First-principles data

Within r2SCAN, orthorhombic LaCr3 (No. 63) is found to have a total magnetic moment per atom of 0.00 μ_B/atom.
Within r2SCAN, Sr3AgOsO6 (R-3c) is found to have a crystal density of 6.87 g/cm^3, a formation energy with respect to competing phases of 49 meV per atom and an energy of cohesion of 5.22 eV/atom.
Within r2SCAN+rVV10, ZrNbFe2Ru2Sn2 (P-4m2) is found to have a total magnetic moment per atom of 0.00 μ_B/atom.
Within r2SCAN+U, triclinic Cs4Cu5In2HfF24 (No. 2) is found to have a maximum local moment m_max of 0.80 μ_B, a spontaneous magnetization of 0.02 T and a FM stabilisation energy against the most favourable competing order of -19.9 meV per magnetic atom.
orthorhombic TcFe2B (No. 63) was studied in r2SCAN, where its compression modulus equals 241 GPa.
Within r2SCAN+rVV10, tetragonal Pd4Hg4CdTe (No. 115) is found to have an atomic volume of 20.0 Å³/atom.
Within PBEsol+DMFT at 600 K with U = 4 eV and a fixed double counting, paramagnetic, orthorhombic Ni9Sn (No. 65) (u: 4.0, double counting: fixed, bands: pbesol, kelvin: 600) is found to have a DMFT-calculated electronic gap of the paramagnet of 0.0 eV, a mass renormalisation factor within DMFT of 1.36, a Sommerfeld coefficient γ per formula unit from DMFT of 81.1 mJ/(mol K²), a max. long-lived local moment mz (DMFT, PM phase) of 0.27 μ_B and a largest instantaneous local magnetic moment along one axis from DMFT of 1.06 μ_B.
Within r2SCAN, cubic Ti3Mn8Sn5 (No. 221) is found to have a computed energy gap of 0.00 eV.
The (001) facet of monoclinic Rb3K(BF4)4 (No. 11) was studied in r2SCAN, where its E_vac − E_VBM equals 9.20 eV.
hexagonal FeOs4AlB2 (No. 187) was studied in r2SCAN, where its compression modulus equals 292 GPa.
Within r2SCAN, wurtzite BeSe (P63mc) is found to have a compression modulus of 79 GPa. In the lab, BeSe (F-43m) shows a bulk modulus of 92.2 GPa.
Mn2Pt (Immm) was studied in r2SCAN, where its maximum local moment m_max equals 3.93 μ_B, its spontaneous magnetization equals 0.00 T, its magnitude of the spin polarization at the Fermi level equals 0.00 % and its FM stabilisation energy against the most favourable competing order equals -316 meV per magnetic atom.